Formula	Space group	System	measured	Theory	Result
K3ScH2F4	C2/m	-	-	HSE06+BSE	lowest direct exciton binding energy 2.592 eV; lowest bright exciton energy 2.786 eV; refractive index at 589 nm including excitonic effects 1.678
YInCl6	C2, #5	-	-	HSE06+BSE	lowest direct exciton binding energy 1.102 eV; lowest bright exciton energy 4.169 eV; threshold energy for strong absorption (10 per micrometer) 4.048 eV; 589 nm reflectivity 10.12 %; index of refraction at 589 nm 1.933
SrTiV2O8	P-3	on the lattice of SrGeV2O8	-	HSE06+BSE	lowest direct exciton binding energy 1.037 eV; lowest bright exciton energy 3.432 eV; refractive index at 589 nm including excitonic effects 2.313
In2TiF6	P-3m1, #164	+0.8% [1-100] uniaxial strain	-	HSE06+BSE	lowest direct exciton binding energy 0.990 eV; lowest bright exciton energy 3.012 eV; refractive index at 589 nm including excitonic effects 2.174
KPF6	R-3	-	-	G0W0+BSE	lowest direct exciton binding energy 3.062 eV; lowest bright exciton energy 10.70 eV; refractive index at 589 nm including excitonic effects 1.379
germanium disulphide (GeS2)	I-42d, #122	-3% [001] uniaxial strain	unstrained GeS2 (amorphous): refractive index = 2.2 (at 589 nm)	HSE06+BSE	lowest direct exciton binding energy 0.598 eV; lowest bright exciton energy 3.371 eV; refractive index at 589 nm including excitonic effects 2.552
potassium manganese trichloride (KMnCl3)	Pm-3m, #221	pressure: 4 GPa	-	HSE06+BSE	lowest direct exciton binding energy 1.084 eV; lowest bright exciton energy 4.569 eV; refractive index at 589 nm including excitonic effects 1.832
C2H6N10S2	P-1, #2	(001) plane strained biaxially by +1%	-	HSE06+BSE	lowest direct exciton binding energy 1.355 eV; lowest bright exciton energy 2.143 eV